| Compound | Space group | Case | Functional | Isotropic ¹³C hyperfine coupling a [MHz] | Axial ¹³C hyperfine coupling b (A∥ = a + 2b) [MHz] | Net spin on the atom (in its Voronoi cell) [electrons] | Net s spin on the atom (in its PAW sphere) [electrons] | Net p spin on the atom (in its PAW sphere) [electrons] |
|---|---|---|---|---|---|---|---|---|
| 4H-SiC | P63mc | B on Si's site next to Mg on Si's site, 4H polytype, charge +1, spin 1, on the quasi-cubic site of Si and the quasi-cubic site of Si, about C1 symmetry, nucleus: C with 3 Si at 1.85 to 1.87 Å and 1 Mg at 2.21 Å, 3.36 Å from the atom with the most spin | HSE | 24.3 | 17.5 | 0.376 | 0.013 | 0.200 |
| diamond (C) | - | Se_C defect, charge +1, spin 1/2, about Cs symmetry, nucleus: C with 4 C at 1.52 to 1.57 Å, 2.45 Å from the atom with the most spin, mean of 2 alike | HSE | 47.0 | 0.83 | 0.024 | 0.006 | -0.002 |